Simulation summary

baddeleyite-type hafnia, Te atom occupying an O lattice site, 4-fold Hf-coordinated O site, mean distance 2.20 Å, total magnetic moment 1 μB for q = +5 and 0 μB for q = +4, metastable configuration for q = +4 / r2SCAN (remark: it has rearranged away from the named sites; one charge is never the lowest (negative U); an unsure charge correction; such energies were too low in their lab check) / photon energy of vertical emission on electron capture at charge +5, if radiative: 3.19 eV